Calculated properties

monoclinic NaTlFe2S4 [Cm, no. 8] by DFT-LDA (remark: not the ground state; doubtful: the cell and its end members may not have kept one structure) → mixing energy relative to TlFeS2 and NaFeS2 in the C2/m structure 23.61 meV/atom